{"formula": "TeSe3O", "sg": "P1", "case": "+3% biaxial strain in the (001) plane, other dimensions held", "xc": "DFT (PBEsol)", "remark": "doubtful", "orientationally averaged effective hole mass (harmonic average) [m_e]": 0.801}